DFT results

the aqueous cleavage of the Si-Si bond of Si(OH)3-Si(SiH3)2GeH3 (a cluster model of SiGe) by HF2⁻, 3 further explicit waters, etchant at 1 mol/L, associative path; r2SCAN-D4/SMD//B3LYP-D4 (remark: this method missed its lab check); Gibbs energy barrier at 25 °C (largest rise from the reactants or any minimum reached first): 36.3 kJ/mol; log10 of the Eyring rate per bond in s⁻¹ (25 °C, 1 mol/L of etchant): 6.4
reaction WOCl4(g) + 3 HCOOH(g) → W(s) + 3 CO2(g) + 4 HCl(g) + H2O(g); RPBE//rev-vdW-DF2 (remark: this method missed its lab check, putting depositions too far uphill); electronic reaction energy: 0.87 eV; reaction free energy with each gas at 1 bar (200 °C): -1.92 eV; reaction free energy with each gas at 1 bar (300 °C): -2.42 eV; reaction free energy with each gas at 1 bar (400 °C): -2.92 eV
single Y adatom on bare Ti-terminated TiN(111); rev-vdW-DF2 (remark: the same calculation in r2SCAN+rVV10 missed its lab check on barriers; the program warned about an electronic state); hopping diffusion barrier in the easiest direction: 0.060 eV
amorphous InZnO_x (In/Zn = 5/1), In atom (bonded to 5 O and 1 H; to 5 O without the defect; 2.00 Å from the defect) at an O vacancy with one H 4.1 Å away (charge +1; as H on metal; the missing O was bonded to 4 In; the metals nearest to the vacant site are In at 2.2 Å, In at 2.3 Å, In at 2.5 Å, In at 2.7 Å and Zn at 2.9 Å); LAK on r2SCAN geometries (remark: such values missed their lab check, which had only other elements; a learned potential made the glass); quadrupole coupling C_Q of ¹¹⁵In: -61 MHz
bare Si0.5Ge0.5(100), with buckled dimers (p(2×2)), C atom (in C2H5Zn; bonded to 3 H and C) of reacted ZnEt2 (split into C2H5Zn (on Ge) and C2H5 (on Si)), coverage 0.82 per nm²; r2SCAN on r2SCAN+rVV10 geometries (remark: one random arrangement of the alloy; other products may be lower); Bader charge of C (ground state): -0.04 e; Bader charge of C (with the core hole, counting its charge): -1.06 e; adsorbate's gain of Bader electrons with the core hole (which overstates the charge transfer): 0.22
glassy La2Si2O7, reaction Si-O + NH3 → Si-NH2 + H-O of one molecule with one Si-O bond, at one 1.62 Å bond chosen for a low-energy saddle point, where the Si under attack has 4 O neighbours and the leaving O has 1 Si and 2 La, its other bonds lying at 85° and 125° to this one; r2SCAN+rVV10 (remark: a learned potential made the glass; other bonds change too); zero-point correction to the energy of the molecule beside the bond before it reacts (relative to the free gas and the empty glass): 0.11 eV; zero-point correction to the reaction energy (from the free gas and the empty glass): 0.10 eV
rock salt magnesia, boron-vacancy pair (BMg–VO), charge +3, atom: Mg with 5 O at 1.96 to 2.18 Å, 2.3 Å from the defect; PBEsol ΔSCF on r2SCAN geometries (remark: such values missed their lab check, which had only other elements; the frozen core may make Mg's shifts 10 to 20% too large); core-level Mg 2p binding-energy shift (relative to the perfect crystal): 1.63 eV
V at the coincidence interface of Cu(111) with cubic (3C) SiC(111) terminated by Si, one impurity atom per 0.72 nm², near-coincidence match of 13:9 surface cells, in-plane rotation 13.9°, misfit accommodated by straining SiC -1.4% and -1.4%; PBEsol (remark: the same calculation in r2SCAN missed its lab check; an idealized interface, with no sites tried inside the SiC; the conductor would break within itself first; includes a transfer of charge that parted faces wouldn't have); Rice-Wang change in the work of separation per solute atom (negative if embrittling) (solute on the SiC fracture surface): 0.19 eV
a free-standing (001) film of 6 cation layers cut from tetragonal (P42/nmc) HfO2, indexed on a 3.6 × 3.6 × 5.2 Å cell, with 2 HF taken up on each face per 25 Å² cell; r2SCAN on r2SCAN+rVV10 geometries (remark: not checked against measurements; the bare film is only metastable; it may have no barrier to the lower form; only metastable); energy change from the bare film (per HF taken up, negative if favorable): -1.681 eV
HfZrO4 [Pc], Ta on Hf's site next to interstitial H, polar orthorhombic phase, Hf and Zr in alternate (001) planes, charge -1, C1 symmetry, local vibrational mode: the highest of 3, mainly a stretch of Ta-H; r2SCAN; isotope shift of the harmonic wavenumber (D in place of the defect's H): -477.4 cm-1; harmonic H/D wavenumber ratio (D in place of the defect's H): 1.404
clean α-Al2O3(1-102) surface, ordered monolayer of the carboxylic acid C9H18O2 (R-COOH → RCOO* + H*, R = octyl, H* on a surface anion); rev-vdW-DF2 (remark: this kind of calculation missed its lab check); packing density with the lowest energy per molecule (out of 2.74 and 4.11): 4.11 molecules/nm²
product complex for the gas-phase ligand-exchange reaction Zr(CH3)2F2 + Al(CH3)3 → Zr(CH3)3F + Al(CH3)2F, spin singlet; PBE0-D3(BJ)//ωB97X-D3(BJ) (remark: not checked against measurements); enthalpy at 298 K relative to the separated reactants: -97.9 kJ/mol
zinc-blende GaAs [F-43m], As on Ga's site next to B on Ga's site, charge +2, Cs symmetry, local vibrational mode: the highest of 3; RPBE at r2SCAN's lattice; harmonic wavenumber (64-site cell, one k-point): 542 cm-1
Hf-doped layered hexagonal Al0.75Sc0.25N with charge-compensating cation vacancies (Hf on 6.25%, vacancies on 2.08% of cation sites), layers held flat, εxx = εyy = 0% referred to the wurtzite phase's (0001) plane, one SQS realization, Al32Sc12Hf3N48; r2SCAN+rVV10 (remark: not checked against measurements); energy relative to the wurtzite film: 196.7 meV per formula unit
a-SiO2 surface with an areal OH density of 4.1 × 10¹⁴ cm⁻², reaction O-H* + Si3H8 → O-SiH2(SiH3)* + SiH4 (first ligand exchange), calculated in a cell of 1.45 square nanometers; r2SCAN+rVV10 (remark: this method missed its lab check on barriers; one patch of a glass that a learned potential made); activation barrier (from the adsorbed state): 1.86 eV; transition-state energy (relative to the separated reactants): 1.19 eV; reverse barrier (from the adsorbed products): 2.45 eV; overall barrier (largest rise from any state to a later one, desorption included): 1.86 eV
monoclinic zirconium oxide, germanium-silicon pair (GeZr–SiZr), charge 0, atom: Ge with 5 O at 1.82 to 1.95 Å, part of the defect; HSE06 ΔSCF on r2SCAN geometries (remark: such values missed their lab check); core-level Ge 2p binding-energy shift (relative to Ge on Zr's site at charge 0): 0.02 eV
the reaction H2O* → OH* + H* on Ru(10-15) precovered with 5.9 C2H5 per nm², 1.35 nm² cell; harmonic transition-state theory on r2SCAN+rVV10//rev-vdW-DF2 (remark: the same calculation in rev-vdW-DF2 missed its lab check on clean surfaces' barriers; the layer has a lower arrangement that the search missed; the search may have missed a lower arrangement of the layer; any barrier to entering the layer is left out); log10 of the reaction probability per collision from the gas (300 °C, if the layer doesn't block it): -3.0
α-In2Se3-like Al2Se3 homobilayer in AbBcA BaCcB registry (bottom layer tetrahedral side down, top layer tetrahedral side up), bottom-up stacking notation, uppercase anions; rev-vdW-DF2 with spin-orbit coupling (remark: not checked against measurements); theoretical band gap: 1.53 eV
polar orthorhombic (Pca21) Hf0.5Zr0.5O2 with Se on 3.12% of the anion sites, σ = 0, Hf16Zr16O62Se2 SQS (one configuration), homogeneous P reversal through Pbcm, O anions traversing the metal planes; LDA (remark: not checked against measurements); switching barrier: 92.9 meV per formula unit; energy of the reversed state relative to the start, with the dopants left in place: -1.2 meV per formula unit; spontaneous polarization (half the charge switched along c): 56.2 μC/cm²
dissociation of adsorbed SiH3CH3 into adsorbed CH3 and SiH3 on the Si-terminated (112) surface of tetragonal MoSi2 carrying 2.4 (CH3)3CN per nm², 1.65 nm² of surface per periodic cell; r2SCAN+rVV10//rev-vdW-DF2 (remark: the same calculation in rev-vdW-DF2 missed its lab check on clean surfaces' barriers; a structure isn't fully relaxed; the barrier may be too low, as DFT didn't follow the whole path); activation barrier from the adsorbed reactant: 1.85 eV; reverse activation barrier from the separately adsorbed products: 2.46 eV; energy of the transition state relative to the gas-phase reactant: 1.56 eV
adsorbed Si3H8 on dmap-precovered (1.9 nm⁻²) Ni/Si-terminated NiSi(111), 1.54 nm² cell, dmap: 1-dimethylamino-2-propoxide; r2SCAN+rVV10//rev-vdW-DF2 (remark: the same calculation in rev-vdW-DF2 missed its lab check on clean surfaces; an adsorbed state may be short-lived; it may split as it lands; the layer has a lower arrangement that the search missed); adsorption energy (negative if bound): -0.42 eV
ZrSiO4 [I41/amd], vacancy of O next to a vacancy of O, charge -3, spin 1/2, about C1 symmetry, nucleus: O with 1 Si at 1.62 Å and 2 Zr at 2.11 to 2.28 Å, 2.28 Å from the atom with the most spin; r2SCAN on HSE06 geometries (remark: in a test radical the isotropic part was over 25% off the all-electron value); isotropic ¹⁷O hyperfine coupling a: -8.55 MHz; axial ¹⁷O hyperfine coupling b (A∥ = a + 2b): -3.87 MHz
rhombohedral barium titanium oxide [R3m], ruthenium incorporated on the barium sublattice (RuBa); HSE06 (remark: this charge state isn't settled); distance from the Ru atom to its nearest neighbour, O (charge +6): 1.59 Å; displacement of the Ru atom from the lattice site (charge +6): 1.14 Å
one sulfur atom incorporated substitutionally on the tantalum sublattice 3.7 Å beneath the epsilon-TaN(10-11) surface terminated by nitrogen; rev-vdW-DF2 (remark: metastable, as a structure with a displaced host atom lies over 1 eV lower); height of S above the clean surface's top atoms: -3.58 Å; displacement of S from the lattice site: 0.74 Å; distance from S to the nearest N: 1.76 Å; distance from S to the nearest Ta: 2.48 Å; Bader charge of S: 0.50 e; largest displacement of a host atom: 0.17 Å
one NH3 molecule on free-standing monolayer 1H-MoS2 with a vacancy of one Mo and all its six S neighbours, at the transition state for passing through; r2SCAN+rVV10 (remark: the gas bonds to the opening on its way, and may stay there; the molecule can also react with the sheet); longest N-H bond length in the molecule: 1.071 Å; widening of the opening (mean in-plane move of the nearest atoms away from the guest): 0.03 Å; largest displacement of an atom of the sheet: 0.12 Å; deformation energy of the sheet: 0.12 eV; net spin moment: 0.00 μB; size of the largest atomic moment that opposes the main one (in its PAW sphere): 0.74 μB
ZnSe (F-43m) at 6.25% Al occupancy of the Zn site (1.4×10²¹ Al atoms per cm³), without spin-orbit coupling, periodic arrangement of neutral dopant atoms, undoped bulk r2SCAN cell dimensions; TASK on r2SCAN geometries (remark: not checked against measurements); Fermi level above the conduction band edge (undoped host with as many electrons in rigid bands): 1.207 eV; density of states at the Fermi level (undoped host with as many electrons in rigid bands): 6.3e+21 per eV per cm³
bare hexagonal La2O3(0001), ordered monolayer of the phosphonic acid C6H7O3P (R-PO(OH)2 → RPO3H* + H*, R = phenyl, H* on a surface anion); BEEF-vdW on rev-vdW-DF2 geometries (remark: not checked against measurements; a small difference, which magnifies errors; at one density or more, protons moved, so the layer isn't quite the equation's product; at one density or more, includes a rearrangement of the surface); reaction energy per added molecule (on going from 2.99 to 3.74 per nm², negative if favourable): -2.6 eV; reaction energy per added molecule (on going from 3.74 to 4.99 per nm², negative if favourable): 1.3 eV
amorphous InZnO_x (In/Zn = 2/1), Zn atom (bonded to 4 O; 3.92 Å from the defect) at an O vacancy (charge 0; the missing O was bonded to 3 In and 1 Zn; nearest metals In at 1.7 Å, In at 2.2 Å, Zn at 2.3 Å, In at 2.7 Å and Zn at 3.4 Å); r2SCAN (remark: such values missed their lab check; a learned potential made the glass; it may ionize in a larger cell); quadrupole coupling C_Q of ⁶⁷Zn: 24.3 MHz; field-gradient asymmetry η: 0.41
antipolar orthorhombic (Pbca) Hf0.5Zr0.5O2 with Mg on 6.25% of the cation sites and Ta on 12.5% of the cation sites, stress-free, one quasi-random Hf13Zr13Ta4Mg2O64 cell; HSE06 on r2SCAN+rVV10 geometries (remark: not checked against measurements); theoretical band gap (counting any defect levels): 4.83 eV
amorphous InZnO_x (In/Zn = 1/2), In atom (with a share of the trapped electrons; neighbours O at 2.18, 2.18 and 2.24 Å; nearest metal Zn at 2.56 Å; 1.91 Å from the defect) at an O vacancy holding one H (charge -1; as H on metal; the missing O was bonded to 2 In and 2 Zn; nearest metals Zn at 1.9 Å, In at 1.9 Å, Zn at 2.4 Å, In at 2.6 Å and Zn at 3.0 Å); r2SCAN (remark: not checked against measurements; a learned potential made the glass; it may ionize in a larger cell; metals trap two of the electrons, and in HSE06 such forms are almost never as stable as charge +1; without the cell's charged background, about 0.2 eV higher per unit of positive charge; with the core hole its sign may differ); initial-state In 1s binding-energy shift (relative to its element's mean in the defect-free film): 0.12 eV; initial-state In 1s binding-energy shift (relative to the same atom without the defect): 0.23 eV
shorted FeCAP made of (001)-oriented Pca21 Hf0.5Zr0.5O2 and Pd(110) electrodes, abrupt monodomain MFM stack, ordered alloy of 8 cation layers, fcc Pd strained to the ferroelectric's lattice, P with respect to cubic fluorite, layers numbered from tail to head of P; r2SCAN+rVV10 (remark: not checked against measurements; an electrode reconstructed); density of states at the Fermi level in cation plane 1: 0.031 per eV per cation; density of states at the Fermi level in cation plane 2: 0.0023 per eV per cation; density of states at the Fermi level in cation plane 3: 0.00015 per eV per cation; density of states at the Fermi level in cation plane 4: 1.3e-05 per eV per cation; density of states at the Fermi level in cation plane 5: 2.8e-05 per eV per cation; density of states at the Fermi level in cation plane 6: 0.00037 per eV per cation
short-circuited HfN(111)/wz-Zn0.67Mg0.33O(0001)/HfN(111) heterostructure with each electrode terminated by its Hf plane, monodomain film with 8 cation planes, chemically ordered with the minority cation in zigzag chains, lattice mismatch taken up by straining the rocksalt HfN; r2SCAN+rVV10 (remark: not checked against measurements; an interface reacted; carriers spilled into the film in r2SCAN+rVV10, so barriers and fields reflect a pinned band edge, not the interface); out-of-plane polarization in the film's middle as a share of the bulk's: 96 %